LAK on r2SCAN geometries gives an O atom (bonded to 1 In and 2 Ga; 3.60 Å from the defect) at an O vacancy (charge +2; the missing O was bonded to 2 Ga and 2 Zn; nearest metals Ga at 2.1 Å, Zn at 2.2 Å, Zn at 2.3 Å, Ga at 2.3 Å and In at 3.4 Å) in amorphous InGaZnO4 quenched at 3 K/ps (remark: such values missed their lab check; a learned potential made the glass) a nuclear quadrupole coupling constant C_Q of ¹⁷O of 4.82 MHz.